First-principles data

Task: estimate the RPBE//r2SCAN+rVV10 result for the reaction Zn* + 2 Cl* + 2 HNMe2(g) → Zn vacancy + Zn(NMe2)2(g) + 2 HCl(g) at a top Zn atom (originally bonded to 4 Cl) on delta-ZnCl2 (100) (1.82 nm² surface cell) (remark: r2SCAN+rVV10 missed its lab check on which materials etch).
Answer: total reaction energy per atom removed 3.75 eV

Q: What does r2SCAN on HSE06 geometries give for a vacancy of Ti in anatase TiO2 in I41/amd (charge -3, spin 1/2, about C2v symmetry, nucleus: O with 3 Ti at 1.94 to 1.99 Å, 2.66 Å from the atom with the most spin, mean of 4 alike) (remark: this charge is never the stable one; in a test radical the isotropic part was over 25% off the all-electron value)?
A: The ¹⁷O Fermi contact term is -13.5 MHz and the uniaxial hyperfine constant b of the oxygen-17 nucleus (A∥ = a + 2b) is -9.00 MHz.

Q: What does rev-vdW-DF2 give for a (001)-oriented platinum silicide surface in Pnma (outer planes as cut: Pt/Si/Si/Pt at depths of 0.0/0.7/1.7/2.3 Å, axes: 5.7 × 3.6 × 6.0 Å) (remark: not checked against measurements)?
A: The surface energy γ is 2.10 J m-2.

Task: estimate the r2SCAN with a full core hole result for an O atom (of a hydroxyl; neighbours In at 2.18 Å (which has 5 O), In at 2.25 Å (5 O), In at 2.29 Å (6 O); H at 1.007 Å; 1.01 Å from the defect) at interstitial H (charge +1; as a hydroxyl; nearest metals In at 2.5 Å, In at 2.7 Å, In at 2.7 Å, Ga at 2.8 Å and Ga at 2.9 Å) in a-InGaO (In:Ga = 3:1) (smeared by 1 eV, energy axis anchored to the peak position measured for ZnO) (remark: such values missed their lab check; a learned potential made the glass; includes a lasting rearrangement of the glass).
Answer: photon energy at which the O K-edge absorption cross section first reaches 0.25 Mb 533.33 eV, normalized first moment of the O K-edge XAS spectrum over 528–548 eV 539.37 eV, X-ray absorption peak energy E_p (O K edge, 1st of 3 peaks) 534.5 eV, energy of the 2nd of 3 peaks in the O K-edge XANES 537.8 eV and energy of the 3rd of 3 absorption maxima at the oxygen K edge 540.1 eV

Q: What does RPBE give for Pd cluster with 2 atoms on W(110) (lowest-energy structure found, unreacted with the surface) (remark: the same calculation in r2SCAN+rVV10 missed its lab check)?
A: The average adatom–adatom binding energy per atom of the cluster, isolated-adatom reference (positive = attractive) is 0.01 eV, the E_detach (one atom to an isolated adatom) is 0.01 eV and the average binding energy per atom of the supported cluster, free-atom reference (positive = bound) is 3.98 eV.

Q: What does LC-ωPBE-D3(BJ)/SMD//B3LYP-D4 give for the aqueous cleavage of the Ge-Si bond of GeH2(SiH3)-SiH3 (a cluster model of SiGe) by water (helped by F⁻) (3 further explicit waters, etchant at 1 mol/L, direct path with no adduct) (remark: this method missed its lab check; no saddle was found, so a constrained structure stands in for it)?
A: The ΔG(separated reactants → TS1) at 25 °C for Ge–Si cleavage with Ge–O formation and H transfer is 187.3 kJ mol⁻¹.

Task: estimate the r2SCAN molecular dynamics result for one impact of a neutral 5 eV Cl atom on two-dimensional MoS2 monolayer (incident along the normal, on a line that passes 1.44 Å from S at the top and 1.89 Å from S at the top, slab at 0 K) (remark: not checked against measurements; one trajectory, not a mean).
Answer: number of unhealed bond breaks in the slab 0.00

Q: What does r2SCAN with HSE06 band edges give for a Ba dopant on a Ge site in zinc-blende Ge0.5Si0.5 in F-43m (remark: a further charge may be stable)?
A: The most positive stable charge is 0.00 e.

Task: estimate the r2SCAN on HSE06 geometries result for a C dopant on an O site in zinc oxide (charge +1, spin 3/2, about C3v symmetry, nucleus: O with 4 Zn at 1.94 to 1.99 Å, 3.22 Å from the atom with the most spin, mean of 3 alike) (remark: this charge is never the stable one; in a test radical the isotropic part was over 25% off the all-electron value).
Answer: ¹⁷O Fermi contact term -4.80 MHz and uniaxial hyperfine constant b of the oxygen-17 nucleus (A∥ = a + 2b) -3.04 MHz

Task: estimate the LAK on r2SCAN geometries result for ZnO (space group P63mc) with 2.08% Mo occupancy of the Zn sites (8.8×10²⁰ Mo atoms per cm³) (non-SOC calculation, ordered array of neutral impurities, host at its undoped r2SCAN lattice constants) (remark: the same calculation in HSE06 missed its lab check).
Answer: calculated band gap change of the undoped host at the same electron concentration in a jellium background -0.015 eV, increase in the absorption threshold energy on adding the same number of electrons to the undoped host in jellium 1.605 eV, optical effective mass for the same electron doping modelled by a uniform neutralising background instead of dopants 0.519 m0 and bare plasma frequency ω_p of the dopant-free host with equally many electrons in jellium 2.16 eV

Q: What does a mean-field microkinetic model on RPBE//rev-vdW-DF2 (worse than guessing on published processes) give for the EBCHDRu–purge–CH3OH–purge sequence for thermal ALD of Ru on a Ru(10-15) substrate (doses: 10 Pa for 2 s then 100 Pa for 10 s, with 5 s purges, PhEt: ethylbenzene, chd: 1,3-cyclohexadiene) (remark: this model missed its lab check; every site acts as a step edge in the model; the precursor already loosens a ligand as it lands; the model has no sink for the precursor's carbon, so any that stays limits growth; unlimited, CVD-like growth from an endless supply of gas)?
A: The net growth per cycle of ruthenium at a deposition temperature of 300 °C is 11 atoms/nm².

Q: What does transition-state theory on ωB97M-V//r2SCAN+rVV10 give for the reaction Mo(CO)6 → MoC6O6(NH2)* (in which the surface's Si-N bond parts, with what it took from the surface in brackets) at a full inhibitor layer of hexafluoroacetylacetone (enol) (bound by Hhfac + NH2* → C5HO2F6* + NH3; 1.7 per nm²), less one molecule per cell, on amorphous Si3N4 with 4.3 NH2 and 4.3 NH per nm² (1.16 nm² cell, gas at 10 Pa) (remark: not checked against measurements; its edge-sharing tetrahedra may be unusually reactive; one patch of a glass that a learned potential made; the slab has a lower form; with estimated vibrations)?
A: The log10 of the net rate per site in s⁻¹ at 150 °C, ignoring competing reactions is -13.7, the log10 of the net rate per site in s⁻¹ at 250 °C, ignoring competing reactions is -11.5 and the log10 of the net rate per site in s⁻¹ at 350 °C, ignoring competing reactions is -10.3.

Q: What does r2SCAN give for a Zn atom (bonded to 4 O at 1.92 to 2.08 Å) (the higher in coupling of 2 such) in amorphous multicomponent oxide with In, Ga and Zn cations in a mole ratio of 5:1:6 (pristine structure from quench run 3) (remark: such values missed their lab check; a learned potential made the glass)?
A: The ⁶⁷Zn quadrupole coupling C_Q (eQV_zz/h) is 22.3 MHz and the EFG asymmetry parameter η is 0.76.

Q: What does transition-state theory on HSE06-D3(BJ)//r2SCAN+rVV10 give for the reaction [CH3O3S]* + MoCl5 → Cl* + [CH3O3S]MoCl4 at a full inhibitor layer of methanesulfonic acid (bound by MeSO3H + OH* → CH3SO3* + H2O; 3.6 per nm²) on amorphous Al2O3 with 7.2 OH per nm² (1.11 nm² cell, gas at 10 Pa) (remark: not checked against measurements; from a constrained structure, not a true saddle; in the adsorbed product the ligand only bridges to the surface; one patch of a glass that a learned potential made; the slab has a lower form; the true top may be higher; with estimated vibrations)?
A: The decadic logarithm of the reverse reaction rate constant, k in s⁻¹, at 400 °C is 6.0.

Q: What does ωB97M-V/SMD//B3LYP-D4 give for the Al(OH)2(H2O)-NHAl(OH)2(H2O) + HF2⁻ + NH4⁺ reaction (aqueous, Al-N cleavage, AlN cluster model) (route starting with metal binding of the new group, in 1 M pre-associated etchant with 3 extra explicit solvent waters) (remark: this method missed its lab check; the metal has fewer neighbors than in many solids, so may react far more easily than its film; the metal may hold too few waters; ωB97M-V's barriers on metals are below measured ones; forms with a further bridge, which can be much lower, were left out)?
A: The largest free energy barrier at 25 °C measured from the reactants or any preceding minimum is 41.7 kJ mol⁻¹ and the log10 of the per-bond transition state theory rate in s⁻¹ at 25 °C with 1 M preformed etchant complex is 5.5.

Q: What does CCSD(T)//ωB97X-D3(BJ) give for the splitting of a free NbF2Cl2 molecule into neutral NbFCl2 and F fragments (remark: not checked against measurements)?
A: The dissociation energy at 0 K is 5.56 eV.

Task: estimate the transition-state theory on rev-vdW-DF2//r2SCAN+rVV10 (no better than guessing on published processes) result for the initial uptake of (1,3-cyclohexadiene)(p-cymene)ruthenium with no inhibitor on bare Ru(0001) as against amorphous HfO2 with 6.7 × 10¹⁴ OH/cm² (10 Pa precursor partial pressure) (remark: this method missed its lab check on sticking probabilities; first steps on ideal surfaces, not a film's selectivity; one patch of a glass that a learned potential made; the limits are for a further step that takes 1 s or no time; this approach missed its lab check on selectivity; uptake on HfO2 may be too low; uptake on Ru(0001) may be too high).
Answer: lower limit of log10 of the uptake-rate ratio Ru(0001)/HfO2 at 150 °C 5.8, lower limit of log10 of the uptake-rate ratio Ru(0001)/HfO2 at 250 °C 6.0, lower limit of log10 of the uptake-rate ratio Ru(0001)/HfO2 at 350 °C 6.1, orders of magnitude by which uptake on Ru(0001) is faster than on HfO2 at 150 °C, upper limit 12.7, orders of magnitude by which uptake on Ru(0001) is faster than on HfO2 at 250 °C, upper limit 14.2 and orders of magnitude by which uptake on Ru(0001) is faster than on HfO2 at 350 °C, upper limit 15.1

Q: What does r2SCAN+rVV10 give for bis(cyclopentadienyl)ruthenium adsorbed on Si(100)-(2×1), with one H on each dimer atom (1.18 nm² cell)?
A: The adsorption-induced dipole moment per cell, positive if its positive end points away from the surface is 0.16 e Å, the ΔZPE for adsorption is 0.01 eV and the harmonic entropy change of adsorption, ΔS_ads(250 °C, 1 bar) is -159 J/(mol K).

Q: What does HSE06 give for oxygen-vacancy–nitrogen complex near the interface of an amorphous HfO2 film on amorphous In2O3 (in the amorphous HfO2, 5.4 Å away from interface 1) (remark: one site in one model; a nearby site is lower; a lower state of another sort isn't counted; a lower structure may be missing; the defect moves or rebonds away from this site; an unsure charge correction; not checked against measurements)?
A: The energy required to remove the N atom to a free atom, with the Fermi level at the VBM of amorphous In2O3 is 6.30 eV and the nitrogen binding energy (positive when bound, relative to the free atom) for a midgap Fermi level in amorphous In2O3 is 4.27 eV.

Task: estimate the r2SCAN + T-matrix and Boltzmann transport result for a Ti dopant on a B site in boron nitride in F-43m (+1 charge state, excluding phonon scattering by free carriers) (remark: this method missed its lab check on dopants that give free carriers; the defect's scattering is probably a little low).
Answer: lattice heat conductivity for 1 × 10¹⁷ defects per cubic centimetre at room temperature 810 W/m·K, lattice thermal conductivity (LTC) with 1 × 10^18 defects/cm^3 at room temperature 780 W/m·K, lattice heat conductivity for 1 × 10¹⁹ defects per cubic centimeter at room temperature 635 W/m·K, lattice thermal conductivity at room temperature for a defect concentration of 1 × 10²⁰ cm⁻³ 323 W/m·K and lattice thermal conductivity at room temperature for a defect concentration of 1 × 10²¹ cm⁻³ 100 W/m·K

Q: What does r2SCAN ΔSCF on r2SCAN+rVV10 geometries give for a Cl atom (in CH3Cl2Si; bonded to Si; one of 2 alike) of reacted SiMeCl3 (split into CH3Cl2Si (on Ni) and Cl (on Al and Ni)) on clean NiAl(110) (at a coverage of 1.08/nm²) (remark: its lab check passed, but had no case like this; other products may be lower)?
A: The Cl 2p3/2 binding energy (referenced to the Fermi level, calibrated to one measured line) is 199.17 eV.

Task: estimate the LAK on r2SCAN geometries result for an In atom (neighbours O at 2.08, 2.16, 2.17, 2.20, 2.25 and 2.32 Å; nearest metal Ga at 2.97 Å; 4.4 Å from the defect) at an O vacancy holding two H (charge +1; as two H on metals; the missing O was bonded to 2 In, 1 Ga and 1 Zn; nearest metals Ga at 2.1 Å, In at 2.2 Å, Zn at 2.3 Å, In at 2.5 Å and Zn at 3.2 Å) in amorphous form of InGaZnO4 (remark: a learned potential made the glass; the structure isn't a minimum in HSE06; the isotropic part lacks core polarization; this form is never the stable one in HSE06).
Answer: isotropic ¹¹⁵In HFCC -39.7 MHz, ¹¹⁵In A-tensor principal value (smallest by absolute value) -26.1 MHz, principal hyperfine parameter A_ii of ¹¹⁵In (second largest in magnitude) -45.8 MHz and principal ¹¹⁵In hyperfine coupling constant of greatest magnitude -47.4 MHz

Task: estimate the ωB97X-D3(BJ) result for gaseous Al(OH)3⁻ (doublet, anion of: trihydroxoaluminium) (remark: the ion is at best metastable).
Answer: distance from the aluminum centre to a ligand oxygen atom 1.757 Å, smallest O–Al–O bond angle 108 ° and largest O–Al–O bond angle 115 °

Q: What does r2SCAN+rVV10//rev-vdW-DF2 give for the reaction MoCp(CO)2(NO)* → Mo(CO)2(NO)* + (Cp)* on Mo(321) precovered with 1.8 (Cp) per nm² (surface cell area 1.67 nm²) (remark: the same calculation in rev-vdW-DF2 missed its lab check on clean surfaces' barriers; the barrier may be far too high, as the path may not begin at the reactant's lowest pose)?
A: The transition-state energy referenced to the vapor-phase reactant is -4.76 eV.